Simulation summary

According to r2SCAN meta-GGA, tetragonal Mg₂ZnN₂ (space group I4/mmm) has a shear modulus μ of 31 GPa and an elastic modulus of 84 GPa.